First-principles data

Br4 Cs1 In2 Tl1 (space group P2/m, monoclinic)
functional: AM05
remark: doubtful
effective mass of electrons: 0.40 mₑ

Ag2 Fr1 Rb1 Te2 (space group P-3m1, trigonal)
functional: AM05
effective mass of electrons: 0.06 mₑ

K2ZrH6 (space group P-62m)
functional: LDA
effective mass of electrons: 1.54 mₑ

Ga5PSb4 (space group I-4)
functional: PBEsol
effective mass of electrons: 0.02 mₑ

Cd6 Se1 Te5 (space group Cm, monoclinic)
functional: SCAN+rVV10
effective mass of electrons: 0.07 mₑ

As1 Cu1 S2 Sc2 (space group I-4m2, tetragonal)
functional: N12
effective mass of electrons: 1.11 mₑ

Al1 Cu3 O6 Sc2 (space group C2/m, monoclinic)
functional: LDA
effective mass of electrons: 0.98 mₑ

ScC3O6H3 (space group R3m, rhombohedral)
functional: HLE16
effective mass of electrons: 2.60 mₑ

Cd2 K1 P2 Rb1 (space group P-3m1, trigonal)
functional: r2SCAN
effective mass of electrons: 0.08 mₑ

Ag1 Ga1 P2 S4 Se2 (space group P1, triclinic)
functional: r2SCAN+D3(BJ)
effective mass of electrons: 0.31 mₑ

CsInS2 (space group I-4m2)
functional: r2SCAN
effective mass of electrons: 0.27 mₑ

At4 Cs3 Fr1 (space group Im-3m, cubic)
functional: SCAN+rVV10
effective mass of electrons: 0.23 mₑ

Bi1 Na2 O6 Ta1 (space group R3, rhombohedral)
functional: r2SCAN
effective mass of electrons: 0.45 mₑ

As2 Pb1 S4 (space group R-3m, rhombohedral)
functional: LDA
effective mass of electrons: 0.20 mₑ

LiAg3TiSe2S2 (space group Cmm2)
functional: r2SCAN+D3(BJ)-ATM
remark: doubtful
effective mass of electrons: 1.76 mₑ

MgGa2Se4 (space group P-42m)
functional: PBEsol+D3(BJ)
effective mass of electrons: 0.17 mₑ